Calculated properties

orthorhombic BeCsF3 [Pnma, orthorhombic]
functional: r2SCAN0
calculated smallest valence-to-conduction band separation at the same k-point: 10.23 eV
D_calc: 3.65 g/cc
E_compound − E_competing phases: -3 meV atom⁻¹

tetragonal InRbS2 [I4/mcm, tetragonal]
functional: r2SCAN
r2SCAN-calculated ε_inf: 4.47

tetragonal VCs2Br6 [I4/mmm, tetragonal], u: 7.0, double counting: following, kelvin: 600
functional: PBEsol+DMFT at 600 K with U = 7 eV
proportion of states on the magnetic ions at the poorer edge of the DMFT band gap, defined as 0 if the gap is absent or set by a broad band: 0.0 %

orthorhombic LaOS [Cmce, orthorhombic]
functional: HSE06
calculated smallest valence-to-conduction band separation at the same k-point: 3.07 eV